crystal & theory & remark & first-neighbour Mg distance at the step foot [Å] & Hirshfeld spin moment, absolute value, at the step's foot [μ_B] \\
\hline
individual Pt adatom at the Mg(0001) B-step with triangular microfacets & r2SCAN+rVV10 & the adatom is metastable, as it's lower once it enters or rearranges the surface & 2.44 & 0.00 \\